First-principles data

formula; symmetry; theory; result
PaCF; C2/m; DFT-HSE06; calculated VBM–CBM gap 0.79 eV
cubic Fe7Rh; Im-3m; PBEsol+DMFT at 600 K with a fixed double counting, paramagnetic; "DMFT spectral gap in the paramagnetic state 0.0 eV; maximum DMFT instantaneous local moment √⟨m_z²⟩ 2.61 Bohr magnetons; largest dynamically screened local magnetic moment along a single axis in the paramagnetic phase (DMFT) 2.27 Bohr magnetons"
tetragonal K2V3O8; P4bm; r2SCAN+DMFT at 600 K; magnetic-ion PDOS normalized to the total DOS at the poorer DMFT gap edge (0 when the gap is absent or determined by a wide band) 15 %
tetragonal Ti3FeAs2; P-4m2; DFT-r2SCAN; volume 15.1 Å³ per atom